DFT results

Calculations on Zr3Ge3N8 (P-6, #174) with GGA-PBEsol yield an electron band mass of 0.35 m_e.
With MACE-MPA-0 (machine-learned potential), we obtain for LaGeSn (I-4m2) (remark: without LO-TO splitting) a highest-frequency Γ mode without LO–TO splitting of 190 cm-1.
Calculations on ordered PdGe0.25Si0.75 (R3, #146) with GGA-PBE yield a volume of 15.0 A^3/atom.
Calculations on Fe5Y (P6/mmm, #191) (ε_biax = -1% in the (0001) plane) with PW91 yield a near-Fermi-level density of states (DOS, window half-width ≈ 0.2 eV) of 0.861 states/eV per atom, a spin polarization near the Fermi level of 2.87 % and a maximum local spin moment of 1.958 Bohr magnetons.